Computed values

| Compound | Case | Method | Remark | Result |
|---|---|---|---|---|
| Si3N4 (amorphous) | reaction Si-N + HF → Si-F + H-N of one molecule with one Si-N bond, search over bonds of this kind, lowest result | rev-vdW-DF2 on r2SCAN+rVV10 geometries | the same calculation in r2SCAN+rVV10 missed its lab check on reaction energies; a learned potential made the glass; the attacked bond doesn't fully break | ΔrE relative to the infinitely separated molecule and glass, negative if exoergic -1.76 eV |
| CCO(a) → C2(a) + O(a) on the Cu(111) facet | - | RPBE//rev-vdW-DF2 | not checked against measurements | reaction energy with each species adsorbed separately 2.01 eV |
| SiBr3I(ads) → SiBr2I(ads) + Br(ads) on Si-terminated TaSi2(10-12) | - | RPBE//rev-vdW-DF2 | not checked against measurements | reaction energy with each species adsorbed separately -1.04 eV |
| Al(C2H5)F2* → AlF2* + C2H5* on Al/Ir-terminated IrAl(110) | - | rev-vdW-DF2 | this method puts whole depositions too far uphill | reaction energy with each species adsorbed separately -0.20 eV |
| reaction W(CH3C(CH2)(CH3)N)* → W* + CH3C(CH2)(CH3)N* on Si-terminated tetragonal WSi2(112) | - | optB88-vdW//rev-vdW-DF2 | this method puts whole depositions too far uphill | reaction energy with each species adsorbed separately 0.51 eV |
| amorphous Al2O3 with 7.2 OH per nm² | reaction SiMe3Cl → SiMe3* + Cl* (SiMe3Cl = chlorotrimethylsilane), 1.11 nm² cell | HSE06-D3(BJ)//r2SCAN+rVV10 | not checked against measurements; one patch of a glass that a learned potential made; the slab has a lower form | ΔEr for forming the adsorbed products from the non-interacting reactants -0.55 eV |
| surface reaction Al(CH3CH(CH2)CH3)3(ads) → Al(CH3CH(CH2)CH3)2(ads) + CH3CH(CH2)CH3(ads) on NiAl(110) with mixed Al/Ni termination | - | RPBE//rev-vdW-DF2 | this method puts whole depositions too far uphill | reaction energy with each species adsorbed separately -0.35 eV |
| *SiBr2CH3 → *CH3 + *SiBr2 on the Si-terminated (110) facet of Mo3Si | - | optB88-vdW//rev-vdW-DF2 | not checked against measurements | reaction energy with each species adsorbed separately 0.41 eV |